DFT results

We ran DFT-r2SCAN on Hf<sub>3</sub>N<sub>4</sub> (Imma) and found that its theoretical E<sub>gap</sub> is 1.3 eV. When Hf3N4 (cubic Th3P4 type, I-43d) is measured, the band gap is 1.8 eV (nearly direct; spectroscopy combined with theory, soft X-ray spectroscopy).

When CaRh2O4 (Pnma) is calculated with DFT-HSE06, the magnetization M is 0.0 μB/atom.